{"compound": "Sr2TiSnO6", "space_group": "P4/mmm", "system": "-0.5% uniaxial strain along [100]", "method": "PBEsol", "computed smallest valence-to-conduction band gap at the same k-point [eV]": 3.031}
{"compound": "AlTaO4", "space_group": "P-4m2", "system": "at p = 3 GPa", "method": "HSE06@PBE", "computed smallest valence-to-conduction band gap at the same k-point [eV]": 5.078}